Calculated properties

Crystal  Symmetry  Method  Remark  Electronic heat conductivity λe at 300 K by the Wiedemann–Franz–Lorenz law [W/m·K]  B/G ratio  P-wave velocity VP [km/s]  Shear wave velocity [km/s]  Debye sound velocity vD [km/s]  Debye temperature (ΘD) [K]  Minimum lattice thermal conductivity [W/m·K]
intermetallic Ag2AuIn  I4/mmm  r²SCAN  metallic, and in good metals electrons carry most of the heat  110  4.53  3.33  1.37  1.56  176  0.49